First-principles data

1. vacancy of W beside O on Se's site in free-standing monolayer 2H-WSe2: r2SCAN+rVV10 (remark: not checked against measurements) formation energy when neutral (from O2 gas, bcc W and solid Se) 3.31 eV
2. Cu on Mo's site in free-standing monolayer 2H-MoSe2: HSE06 (remark: not checked against measurements) formation energy when neutral (from fcc Cu and bcc Mo) 5.17 eV
3. Sn on S's site in free-standing monolayer 1T-HfS2: rev-vdW-DF2 (remark: depends on the cell's size; a carrier spreads over the cell; not checked against measurements) formation energy when neutral (from α-Sn and α-S) 3.62 eV
4. Sn adatom defect on a suspended 1T-SnS2 monolayer: rev-vdW-DF2 (remark: depends on the cell's size; not checked against measurements) formation energy when neutral (from α-Sn) 0.20 eV, formation energy when neutral (Sn-rich) 0.20 eV, formation energy when neutral (S-rich) 1.31 eV
5. isolated F adatom on an unsupported SnO monolayer: r2SCAN+rVV10 (remark: not checked against measurements) formation energy when neutral (from F2 gas) -2.34 eV
6. Y on W's site in free-standing monolayer 2H-WS2: r2SCAN+rVV10 (remark: not checked against measurements) formation energy when neutral (from hcp Y and bcc W) 0.68 eV
7. Ti_S(inner) in freestanding 1L TiS3: rev-vdW-DF2 (remark: depends on the cell's size; the same atoms are lower as another defect; not checked against measurements) formation energy when neutral (from hcp Ti and α-S) 1.47 eV, formation energy when neutral (Ti-rich) 0.08 eV, formation energy when neutral (S-rich) 5.63 eV
8. adatom of O on free-standing puckered monolayer SnSe: HSE06 (remark: the same atoms are lower as another defect; depends on the cell's size; not checked against measurements) formation energy when neutral (from O2 gas) -0.68 eV
9. Li atom at an interstitial site inside a suspended 2H-MoTe2 monolayer: r2SCAN+rVV10 (remark: the same atoms are lower as another defect; not checked against measurements) formation energy when neutral (from bcc Li) 1.14 eV
10. Cl adatom defect on a suspended 1T-PtSe2 monolayer: HSE06 (remark: a hybrid suits the metal reservoir poorly; not checked against measurements) formation energy when neutral (from Cl2 gas) 0.30 eV
11. substitutional Ge on the Sn site in a freestanding puckered SnS monolayer: rev-vdW-DF2 (remark: not checked against measurements) formation energy when neutral (from diamond-structure Ge and α-Sn) 0.40 eV
12. substitutional defect La_Mo in an unsupported 2H-MoS2 sheet one monolayer thick: rev-vdW-DF2 (remark: a lower bound, as the guest's own compounds aren't counted; not checked against measurements) formation energy when neutral (Mo-rich, with La from double-hcp La) 2.56 eV, formation energy when neutral (S-rich, with La from double-hcp La) -0.11 eV
13. H_Se in free-standing monolayer GaSe: HSE06 (remark: not checked against measurements) formation energy when neutral (from H2 gas and solid Se) 3.29 eV
14. Cd_In in free-standing monolayer InSe: rev-vdW-DF2 (remark: a lower bound, as the guest's own compounds aren't counted; not checked against measurements) formation energy when neutral (In-rich, with Cd from hcp Cd) 0.89 eV, formation energy when neutral (Se-rich, with Cd from hcp Cd) 0.00 eV
15. OH at the S site of a free-standing CdI2-type (1T) ZrS2 monolayer: rev-vdW-DF2 (remark: depends on the cell's size; not checked against measurements) formation energy when neutral (from O2 gas, H2 gas and α-S) -1.98 eV
16. substitutional Ga on the Ge site in a freestanding puckered GeSe monolayer: r2SCAN+rVV10 (remark: not checked against measurements) formation energy when neutral (from solid Ga and diamond-structure Ge) 0.02 eV
17. substitutional Sn on the B site (Sn_B) in freestanding monolayer h-BN: r2SCAN+rVV10 (remark: depends on the cell's size; not checked against measurements) formation energy when neutral (from α-Sn and α-B) 5.91 eV
18. isolated Te adatom on an unsupported GaTe monolayer: r2SCAN+rVV10 (remark: not checked against measurements) formation energy when neutral (from solid Te) 1.36 eV, formation energy when neutral (Ga-rich) 2.08 eV, formation energy when neutral (Te-rich) 1.36 eV
19. Rh on Pd's site in free-standing monolayer PdSe2 (pentagonal): HSE06 (remark: a hybrid suits the metal reservoir poorly; not checked against measurements) formation energy when neutral (from fcc Rh and fcc Pd) 0.53 eV